{"formula": "aqueous cleavage of the Si-O bond of Si(NH2)2(OH)-OSiH3 (a cluster model of silicon oxynitride) by HO2⁻ (keeping its O-O bond)", "case": "extra explicit waters: 3, etchant: 1 M, mechanism: associative", "xc": "ωB97M-V/C-PCM//B3LYP-D4", "remark": "this method missed its lab check", "Int3 adduct free energy vs. free reactants (25 °C) [kJ/mol]": 18.0, "G_rel of the 4th TS (Si–O bond-breaking step, 25 °C, separated reactants as reference) [kJ/mol]": 51.3, "ΔGPC relative to isolated reactants (T = 25 °C) [kJ/mol]": 3.5}
{"formula": "the aqueous cleavage of the Si-N bond of SiF3-NHSi(NH2)3 (a cluster model of silicon nitride) by HF", "case": "3 further explicit waters, etchant at 1 mol/L, associative path", "xc": "ωB97M-V/C-PCM//B3LYP-D4", "remark": "this method missed its lab check", "Int3 adduct free energy vs. free reactants (25 °C) [kJ/mol]": -60.0, "G_rel of the 4th TS (Si–N bond-breaking step, 25 °C, separated reactants as reference) [kJ/mol]": -54.6, "ΔGPC relative to isolated reactants (T = 25 °C) [kJ/mol]": -63.0}